Formula  Space group  Theory  Remark  Mixing enthalpy with respect to C2/m CaOCl and C2/m CaOBr [meV atom⁻¹]
Ca2O2BrCl  C2/m  optB88-vdW  doubtful: it includes the strain energy of another functional's geometry  -0.864